| Crystal | System | Functional | Remark | log10 of the backward rate constant in site⁻¹ s⁻¹ at 300 °C and unit coverages |
|---|---|---|---|---|
| the reaction Rh(EtCp)(cod)* → Rh(cyclo[CCH2CH2CHCHCH2CH2CH])(EtCp)* + H* on Rh(100) | cod: 1,5-cyclooctadiene | harmonic transition-state theory on RPBE//rev-vdW-DF2 | an adsorbate's ring lies on the surface, and has nearly left its metal; the path may rise further; only an estimate, as no saddle converged; further bonds break past the saddle | 3.2 |
| step from cyclo[CH(O)CHCHCHCHCH]* and O* (initial state) to cyclo[CCHCHCH(O)CHCH]* and OH* (final state) on the Ir(100) facet | - | harmonic transition-state theory on optB88-vdW//rev-vdW-DF2 | the same calculation in rev-vdW-DF2 missed its lab check on barriers; the barrier may be too low, as DFT didn't follow the whole path | 3.1 |
| elementary step Mo(C$_6$H$_6$)* + * → Mo* + C$_6$H$_6$* on Mo(321) | - | harmonic transition-state theory on r2SCAN+rVV10//rev-vdW-DF2 | the same calculation in rev-vdW-DF2 missed its lab check on barriers | 9.6 |
| reaction Ru(EtCp)2* → Ru(cyclo[C(CHCH3)CHCHCHCH])(EtCp)* + H* on Ru(10-11) | - | harmonic transition-state theory on r2SCAN+rVV10//rev-vdW-DF2 | the same calculation in rev-vdW-DF2 missed its lab check on barriers; an adsorbate's ring lies on the surface, and has nearly left its metal | -17.4 |
| the reaction SiHN(C(CH3)(NCH(CH3)2))(CH(CH3)2)* → SiN(C(CH3)(NCH(CH3)2))(CH(CH3)2)* + H* on Ni/Si-terminated NiSi(010) (axes b < a < c) | - | harmonic transition-state theory on optB88-vdW//rev-vdW-DF2 | the same calculation in rev-vdW-DF2 missed its lab check on barriers; the surface itself rearranges | 4.6 |
| the reaction MoO2* → MoO* + O* on Si-terminated Mo3Si(110) precovered with 14.8 Si per nm² | 1.35 nm² cell | harmonic transition-state theory on r2SCAN+rVV10//rev-vdW-DF2 | the same calculation in rev-vdW-DF2 missed its lab check on clean surfaces' barriers; the surface itself rearranges; an adsorbed state may be short-lived; the layer has a lower arrangement that the search missed; the saddle has no imaginary mode on a rigid slab; a lower path, on which other bonds change too, may exist; the barrier may be too low, as DFT didn't follow the whole path | -1.4 |